DFT results

crystal	symmetry	theory	density [g/cc]	formation energy with respect to competing phases [meV per atom]	cohesive energy [eV/atom]
LiIrF6	R-3, rhombohedral	DFT (r2SCAN)	5.29	-29	3.84